Ta6CN5 in Amm2, (010) surface, 4.6 Å film by PBE → specific surface energy 3.23 J/m²
double perovskite Cs<sub>2</sub>AgInF<sub>6</sub>, (110) slab, film 12.7 angstroms in thickness by PBEsol → specific surface energy 0.30 J/m²
HfSnO<sub>4</sub> in Cmmm, (010) slab, film 6.9 angstroms in thickness by PBE → specific surface energy 0.88 J/m²
GaAlPSb in R3m, (11-20) surface, 6.1 Å film by PBEsol → specific surface energy 0.69 J/m²
AgGaNBr in R3m, (11-20) slab, film 6.7 angstroms in thickness by PBE+D3 → specific surface energy 0.70 J/m²
CsK3 in P4/mmm, (110) surface, 7.6 Å film by PBEsol → specific surface energy 0.10 J/m²
ReTe<sub>2</sub> in Pa-3, (110) slab, film 9.2 angstroms in thickness by PBE (remark: doubtful: it includes the strain energy of another functional's geometry) → specific surface energy 0.68 J/m²
Cd<sub>2</sub>ZnS<sub>2</sub>Se in Cm, (010) slab, film 6.0 angstroms in thickness by LDA → specific surface energy 0.54 J/m²
rutile TiO<sub>2</sub> in P4<sub>2</sub>/mnm, (100) slab, film 11.5 angstroms in thickness by PBE → specific surface energy 0.64 J/m² [experiment: TiO2 (rutile, P42/mnm): mean surface energy 2.2 J/m² (surface enthalpy)]
Pb<sub>2</sub>CdS<sub>2</sub>Se in P-3m1, (10-10) slab, film 14.2 angstroms in thickness by PBEsol → specific surface energy 0.44 J/m²
Ga<sub>5</sub>PAs<sub>2</sub>Sb<sub>2</sub> in Imm2, (100) slab, film 6.3 angstroms in thickness by BLYP (remark: doubtful: it includes the strain energy of another functional's geometry) → specific surface energy 0.40 J/m²
HfTiSi<sub>2</sub> in Pmn2<sub>1</sub>, (100) slab, film 7.4 angstroms in thickness by PET-OMAD-S (machine-learned potential) → specific surface energy 2.08 J/m²
FeB-type TiSi in Pnma, (010) slab, film 3.6 angstroms in thickness by PBEsol → specific surface energy 2.21 J/m²
Si<sub>2</sub>GeN<sub>4</sub> in P2<sub>1</sub>/m, (010) slab, film 4.4 angstroms in thickness by revPBE+D3(BJ) (remark: doubtful: it includes the strain energy of another functional's geometry) → specific surface energy 2.91 J/m²
chalcopyrite CuGaSe<sub>2</sub> in I-42d, (110) slab, film 7.9 angstroms in thickness by rVV10 (remark: doubtful: it includes the strain energy of another functional's geometry) → specific surface energy 0.52 J/m²
CrAu4 in I4/m, (110) surface, 13.8 Å film by MACE-MPA-0 (machine-learned potential) → specific surface energy 0.97 J/m²
rock-salt LuS in Fm-3m, (110) surface, 5.6 Å film by WC → specific surface energy 1.31 J/m²
PdNiSi2 in Pmn21, (100) surface, 5.1 Å film by MACE-MPA-0 (machine-learned potential) → specific surface energy 1.49 J/m²
BaHfTe<sub>3</sub> in Pnma, (100) slab, film 4.0 angstroms in thickness by PBE (remark: doubtful: it includes the strain energy of another functional's geometry) → specific surface energy 0.63 J/m²
Ga<sub>2</sub>Al<sub>3</sub>As<sub>5</sub> in Cm, (11-20) slab, film 8.0 angstroms in thickness by LDA (remark: doubtful: it includes the strain energy of another functional's geometry) → specific surface energy 0.85 J/m²
LaTaO4 in P2/c, (010) surface, 17.0 Å film by PET-OMat-S (machine-learned potential) → specific surface energy 0.53 J/m²
BaGa<sub>2</sub>As<sub>2</sub> in P2<sub>1</sub>/c, (010) slab, film 5.1 angstroms in thickness by PET-OMat-S (machine-learned potential) → specific surface energy 0.52 J/m²
Fe<sub>3</sub>CoPdNi in Amm2, (010) slab, film 3.7 angstroms in thickness by PBEsol (remark: doubtful: it includes the strain energy of another functional's geometry) → specific surface energy 2.41 J/m²
Na<sub>3</sub>AsS<sub>4</sub> in P-42<sub>1</sub>c, (001) slab, film 10.8 angstroms in thickness by PBE → specific surface energy 0.25 J/m²
beta-Si3N4 in P63/m, (0001) surface, 5.9 Å film by r2SCAN (remark: doubtful: it includes the strain energy of another functional's geometry) → specific surface energy 2.89 J/m² [experiment: Si3N4 (phase not stated): mean surface energy 1.8 J/m² (clean powder)]
Pd<sub>3</sub>B in Pnma, (001) slab, film 4.8 angstroms in thickness by PBE (remark: doubtful: it includes the strain energy of another functional's geometry) → specific surface energy 1.41 J/m²
wurtzite ZnS in P63mc, (11-20) surface, 3.8 Å film by PET-MAD-S 1.6 (machine-learned potential) → specific surface energy 0.43 J/m²
rock-salt PbSe, (110) slab, film 13.1 angstroms in thickness by LDA (remark: doubtful: it includes the strain energy of another functional's geometry) → specific surface energy 0.47 J/m²
SrSnP in P4/nmm, (100) surface, 8.6 Å film by r2SCAN (remark: doubtful: it includes the strain energy of another functional's geometry) → specific surface energy 0.76 J/m²
Mg<sub>3</sub>ZnO<sub>4</sub> in C2/m, (010) slab, film 7.5 angstroms in thickness by PET-OMat-S (machine-learned potential) → specific surface energy 1.93 J/m²
B20 CoGe, (001) slab, film 7.0 angstroms in thickness by MACE-MPA-0 (machine-learned potential) → specific surface energy 1.28 J/m²
AlB<sub>2</sub>P<sub>2</sub>Sb in P3m1, (11-20) slab, film 5.4 angstroms in thickness by PBE → specific surface energy 0.82 J/m²